Relaxed structures from a DFT study of the reaction Br* + H* → HBr(g) (recombinative desorption) at two neighbouring rebonded atoms at a step's foot (Ge-Br and Ge-H) on otherwise H-covered Si(001)-2×1 with rebonded SB steps

They can include metastable forms and reference structures, such as a clean host or a free molecule. Learned potentials proposed many of the starting structures, and made any amorphous part.

A slab (BrGe2H91Si202), relaxed in r2SCAN+rVV10 with the first 128 atoms held:
296
Lattice="15.3748 0 0 0 30.7495 0 0 0 22.5" pbc="T T F"
H 1.922 0.789 6
H 5.766 0.789 6
H 9.609 0.789 6
H 13.453 0.789 6
H 1.922 3.055 6
H 5.766 3.055 6
H 9.609 3.055 6
H 13.453 3.055 6
H 1.922 4.633 6
H 5.766 4.633 6
H 9.609 4.633 6
H 13.453 4.633 6
H 1.922 6.899 6
H 5.766 6.899 6
H 9.609 6.899 6
H 13.453 6.899 6
H 1.922 8.476 6
H 5.766 8.476 6
H 9.609 8.476 6
H 13.453 8.476 6
H 1.922 10.742 6
H 5.766 10.742 6
H 9.609 10.742 6
H 13.453 10.742 6
H 1.922 12.32 6
H 5.766 12.32 6
H 9.609 12.32 6
H 13.453 12.32 6
H 1.922 14.586 6
H 5.766 14.586 6
H 9.609 14.586 6
H 13.453 14.586 6
H 1.922 16.164 6
H 5.766 16.164 6
H 9.609 16.164 6
H 13.453 16.164 6
H 1.922 18.43 6
H 5.766 18.43 6
H 9.609 18.43 6
H 13.453 18.43 6
H 1.922 20.007 6
H 5.766 20.007 6
H 9.609 20.007 6
H 13.453 20.007 6
H 1.922 22.273 6
H 5.766 22.273 6
H 9.609 22.273 6
H 13.453 22.273 6
H 1.922 23.851 6
H 5.766 23.851 6
H 9.609 23.851 6
H 13.453 23.851 6
H 1.922 26.117 6
H 5.766 26.117 6
H 9.609 26.117 6
H 13.453 26.117 6
H 1.922 27.695 6
H 5.766 27.695 6
H 9.609 27.695 6
H 13.453 27.695 6
H 1.922 29.961 6
H 5.766 29.961 6
H 9.609 29.961 6
H 13.453 29.961 6
Si 1.922 1.922 6.968
Si 5.766 1.922 6.968
Si 9.609 1.922 6.968
Si 13.453 1.922 6.968
Si 1.922 5.766 6.968
Si 5.766 5.766 6.968
Si 9.609 5.766 6.968
Si 13.453 5.766 6.968
Si 1.922 9.609 6.968
Si 5.766 9.609 6.968
Si 9.609 9.609 6.968
Si 13.453 9.609 6.968
Si 1.922 13.453 6.968
Si 5.766 13.453 6.968
Si 9.609 13.453 6.968
Si 13.453 13.453 6.968
Si 1.922 17.297 6.968
Si 5.766 17.297 6.968
Si 9.609 17.297 6.968
Si 13.453 17.297 6.968
Si 1.922 21.14 6.968
Si 5.766 21.14 6.968
Si 9.609 21.14 6.968
Si 13.453 21.14 6.968
Si 1.922 24.984 6.968
Si 5.766 24.984 6.968
Si 9.609 24.984 6.968
Si 13.453 24.984 6.968
Si 1.922 28.828 6.968
Si 5.766 28.828 6.968
Si 9.609 28.828 6.968
Si 13.453 28.828 6.968
Si 0 1.922 8.327
Si 3.844 1.922 8.327
Si 7.687 1.922 8.327
Si 11.531 1.922 8.327
Si 0 5.766 8.327
Si 3.844 5.766 8.327
Si 7.687 5.766 8.327
Si 11.531 5.766 8.327
Si 0 9.609 8.327
Si 3.844 9.609 8.327
Si 7.687 9.609 8.327
Si 11.531 9.609 8.327
Si 0 13.453 8.327
Si 3.844 13.453 8.327
Si 7.687 13.453 8.327
Si 11.531 13.453 8.327
Si 0 17.297 8.327
Si 3.844 17.297 8.327
Si 7.687 17.297 8.327
Si 11.531 17.297 8.327
Si 0 21.14 8.327
Si 3.844 21.14 8.327
Si 7.687 21.14 8.327
Si 11.531 21.14 8.327
Si 0 24.984 8.327
Si 3.844 24.984 8.327
Si 7.687 24.984 8.327
Si 11.531 24.984 8.327
Si 0 28.828 8.327
Si 3.844 28.828 8.327
Si 7.687 28.828 8.327
Si 11.531 28.828 8.327
Si 0 3.843 9.63
Si 3.844 3.843 9.63
Si 7.687 3.843 9.63
Si 11.531 3.843 9.63
Si 3.863 11.528 9.615
Si 7.669 11.526 9.619
Si 11.551 11.527 9.619
Si 15.354 11.528 9.616
Si 3.863 26.911 9.615
Si 7.668 26.911 9.615
Si 11.551 26.911 9.615
Si 15.355 26.911 9.615
Si 3.868 15.381 9.669
Si 7.662 15.38 9.67
Si 11.557 15.381 9.669
Si 15.35 15.381 9.669
Si 3.876 19.219 9.711
Si 7.654 19.219 9.711
Si 11.565 19.219 9.71
Si 15.342 19.219 9.71
Si 3.868 23.057 9.669
Si 7.662 23.057 9.668
Si 11.556 23.057 9.668
Si 15.35 23.057 9.669
Si 0 7.716 9.792
Si 3.841 7.714 9.79
Si 7.683 7.716 9.792
Si 11.538 7.715 9.792
Si 3.846 30.719 9.794
Si 7.685 30.719 9.795
Si 11.533 30.719 9.794
Si 15.373 30.719 9.794
Si 1.922 3.843 10.944
Si 5.765 3.841 10.945
Si 9.609 3.84 10.945
Si 13.453 3.842 10.944
Si 1.921 11.498 10.868
Si 9.61 11.497 10.878
Si 1.922 26.94 10.869
Si 9.609 26.941 10.868
Si 5.765 11.58 10.961
Si 13.454 11.579 10.962
Si 1.922 15.381 10.954
Si 9.61 15.382 10.954
Si 1.922 19.219 11.006
Si 9.61 19.221 11.005
Si 1.922 23.056 10.953
Si 9.609 23.058 10.951
Si 5.765 26.858 10.957
Si 13.453 26.858 10.957
Si 5.764 15.43 11.073
Si 13.454 15.428 11.074
Si 5.765 23.01 11.072
Si 13.453 23.01 11.072
Si 9.611 7.739 11.225
Si 1.921 7.755 11.234
Si 5.758 7.763 11.238
Si 13.458 7.772 11.244
Si 5.765 19.22 11.174
Si 13.454 19.22 11.173
Si 1.922 30.679 11.234
Si 5.765 30.659 11.245
Si 9.609 30.679 11.234
Si 13.453 30.659 11.245
Si 1.921 13.394 12.161
Si 9.61 13.399 12.172
Si 1.922 25.043 12.161
Si 9.609 25.045 12.16
Si 5.76 13.475 12.344
Si 13.453 13.472 12.343
Si 1.922 17.27 12.304
Si 9.61 17.273 12.304
Si 1.922 21.168 12.304
Si 9.61 21.171 12.303
Si 5.766 24.968 12.338
Si 13.453 24.967 12.338
Si 1.922 2.009 12.428
Si 5.766 2.002 12.427
Si 9.609 2.008 12.43
Si 13.453 2.002 12.426
Si 1.922 5.675 12.43
Si 5.765 5.678 12.43
Si 9.609 5.67 12.432
Si 13.453 5.68 12.427
Si 1.921 9.848 12.522
Si 9.633 9.822 12.504
Si 5.711 9.859 12.54
Si 1.922 28.588 12.525
Si 9.609 28.589 12.524
Si 13.483 9.872 12.553
Si 5.765 17.275 12.557
Si 13.454 17.275 12.556
Si 5.765 21.167 12.556
Si 13.454 21.167 12.555
Si 5.765 28.558 12.559
Si 13.453 28.558 12.559
Si -0.001 2.637 13.642
Si 3.845 2.636 13.642
Si 7.686 2.638 13.643
Si 11.533 2.636 13.642
Si -0.001 5.047 13.643
Si 3.844 5.047 13.645
Si 7.685 5.05 13.648
Si 11.533 5.047 13.644
Si 0.064 13.133 13.569
Si 3.777 13.133 13.572
Si 7.747 13.194 13.578
Si 11.469 13.164 13.581
Si 0.063 25.304 13.567
Si 3.781 25.304 13.567
Si 7.75 25.306 13.566
Si 11.469 25.306 13.566
Si 0.035 10.634 13.737
Si 3.804 10.634 13.744
Ge 7.697 10.637 13.714
Si 0.024 27.802 13.736
Si 3.82 27.803 13.736
Si 7.711 27.804 13.736
Si 11.507 27.804 13.736
Ge 11.523 10.622 13.784
Si 0.116 17.182 13.805
Si 3.728 17.181 13.805
Si 7.804 17.199 13.804
Si 11.417 17.195 13.804
Si 0.116 21.257 13.804
Si 3.728 21.257 13.804
Si 7.803 21.265 13.802
Si 11.416 21.264 13.802
Si 0.711 15.068 14.902
Si 3.131 15.069 14.904
Si 8.404 15.105 14.92
Si 10.824 15.094 14.914
Si 0.712 23.371 14.901
Si 3.132 23.371 14.901
Si 8.399 23.376 14.901
Si 10.82 23.375 14.9
H 0 2.11 15.039
H 3.843 2.108 15.039
H 7.686 2.109 15.039
H 11.533 2.109 15.039
H -0.001 5.574 15.04
H 3.843 5.574 15.042
H 7.687 5.577 15.044
H 11.532 5.574 15.041
Si 0.715 19.22 14.981
Si 3.129 19.22 14.981
Si 8.403 19.233 14.981
Si 10.818 19.23 14.981
H 0.049 10.139 15.145
H 3.797 10.135 15.149
H 0.039 28.294 15.146
H 3.804 28.294 15.146
H 7.727 28.295 15.145
H 11.492 28.295 15.145
H 11.498 10.103 15.228
Br 7.726 9.8 15.911
H 0.225 15.069 16.315
H 3.617 15.069 16.316
H 7.91 15.1 16.329
H 11.314 15.095 16.324
H 0.227 23.37 16.313
H 3.617 23.37 16.314
H 7.914 23.373 16.313
H 11.306 23.373 16.313
H 0.221 19.219 16.39
H 3.623 19.219 16.391
H 7.908 19.228 16.39
H 11.313 19.227 16.39
